Calculated properties

At the HSE06 on r2SCAN geometries level, an In atom (neighbours O at 2.06, 2.09, 2.11 and 2.12 Å; nearest metal Ga at 3.12 Å; 2.24 Å from the defect) at an O vacancy (charge +1; the missing O was bonded to 3 In; nearest metals In at 2.0 Å, In at 2.2 Å, In at 2.3 Å, Ga at 3.3 Å and Ga at 3.7 Å) in low-density amorphous structure of InGaZnO$_4$ at 4.75 grams per cubic centimetre (remark: a learned potential made the glass; this form is never the stable one in HSE06) shows a site-projected s spin magnetisation (PAW sphere) of 0.016 electrons, a p component of the local spin magnetization in the PAW sphere of 0.010 electrons and a d-projected spin population within the atomic PAW sphere of 0.005 electrons.
At the r²SCAN level, an H atom (neighbours Ga at 1.61 Å (which has 3 O); nearest O at 2.55 and 2.64 Å) at an O vacancy holding one H (charge 0; as H on metal; the missing O was bonded to 1 In and 2 Ga; nearest metals Ga at 1.9 Å, In at 2.6 Å, Ga at 2.7 Å, In at 3.0 Å and In at 3.6 Å) in a-InGaZnO (In:Ga:Zn = 1:2:1) (remark: a learned potential made the glass; this form is never the stable one in HSE06) shows a site-projected s spin magnetisation (PAW sphere) of 0.007 electrons.
According to LAK on r2SCAN geometries, an H atom (nearest O at 0.968 and 2.16 Å; its O has Ga at 2.15 Å (which has 5 O), Ga at 2.17 Å (5 O), In at 2.31 Å (5 O)) at interstitial H (charge 0; as a hydroxyl; nearest metals Ga at 2.4 Å, Ga at 2.6 Å, In at 2.7 Å, In at 2.8 Å and Ga at 2.8 Å) in amorphous oxide of In and Ga in the atomic ratio 1:1 (remark: a learned potential made the glass; this form is never the stable one in HSE06) has a site-projected s spin magnetisation (PAW sphere) of -0.002 electrons.
According to r²SCAN, an O atom (neighbours Zn at 1.96 Å (which has 3 O), Zn at 2.01 Å (3 O), Zn at 2.03 Å (4 O), Zn at 2.20 Å (4 O); 2.89 Å from the defect) at an O vacancy (charge +1; the missing O was bonded to 4 Zn; nearest metals Zn at 1.6 Å, Zn at 2.1 Å, Zn at 2.7 Å, Zn at 2.7 Å and Ga at 3.2 Å) in amorphous oxide of Ga and Zn in the atomic ratio 1:5 (remark: a learned potential made the glass; this form is never the stable one in HSE06) has a site-projected s spin magnetisation (PAW sphere) of 0.007 electrons and a p component of the local spin magnetization in the PAW sphere of 0.050 electrons.